| compound | symmetry | case | method | remark | result |
|---|---|---|---|---|---|
| hexagonal MgLaCu | P$\bar{6}$2m, No. 189 | (10$\bar{1}$0)-oriented surface, 19.8 Å thick | r2SCAN+SOC | - | density of states within about 0.2 eV of the Fermi energy 0.933 states/eV per atom |
| La$_2$Sc | - | (110)-oriented film, ~10 Å thick | vdW-DF | - | density of states within about 0.2 eV of the Fermi energy 2.117 states/eV per atom |
| rhombohedral PtPd$_2$Ge$_4$ | R$\bar{3}$m, No. 166 | (11$\bar{2}$0)-oriented surface, 7.9 Å thick | GGA-PBEsol | - | density of states within about 0.2 eV of the Fermi energy 0.506 states/eV per atom |
| Mg$_2$PdSn$_2$ | - | (101)-oriented film, slab thickness of about 9 Å, indexed in the ordered cell, Mg atoms nearest the surface replaced with Zn | HSE06 hybrid DFT | - | density of states within about 0.2 eV of the Fermi energy 0.185 states/eV per atom |
| tetragonal Ir$_3$Zn | I4/mmm, No. 139 | - | HSE06 hybrid DFT | - | density of states within about 0.2 eV of the Fermi energy 0.427 states/eV per atom; average v$_F$ 5.765 10⁵ m/s |
| Sc5CoGa4 | P4/mmm | (110) surface, 6.8 Å film | r2SCAN meta-GGA | - | density of states within about 0.2 eV of the Fermi energy 0.691 states/eV per atom; degree of spin polarisation around E$_F$ 3.44 %; max. atomic spin moment m$_s$ 1.565 μ_B |
| LuFe$_4$Ge$_2$ | - | (100)-oriented film, ca. 10 Å thick, outermost germanium exchanged for tin | r2SCAN meta-GGA | - | density of states within about 0.2 eV of the Fermi energy 0.804 states/eV per atom; degree of spin polarisation around E$_F$ -18.00 %; max. atomic spin moment m$_s$ 2.742 μ_B |
| tetragonal ZrTiSn | P4/nmm, No. 129 | - | r2SCAN+SOC | - | density of states within about 0.2 eV of the Fermi energy 0.901 states/eV per atom |
| monoclinic ordered WGe$_{0.5}$Si$_{1.5}$ | P2$_1$/m, No. 11 | (010)-oriented surface, 9.1 Å thick | HSE03+SOC | doubtful | density of states within about 0.2 eV of the Fermi energy 0.410 states/eV per atom |
| YNbSn | P4/nmm | (100) surface, 8.3 Å film | HISS | doubtful | density of states within about 0.2 eV of the Fermi energy 0.389 states/eV per atom |
| CaCu2GaGe | Imm2 | - | optB88-vdW | - | density of states within about 0.2 eV of the Fermi energy 0.385 states/eV per atom |
| Ni8P | I4/mmm | (101) surface, 9.4 Å film | WC | - | density of states within about 0.2 eV of the Fermi energy 1.442 states/eV per atom; degree of spin polarisation around E$_F$ -51.85 %; max. atomic spin moment m$_s$ 0.436 μ_B |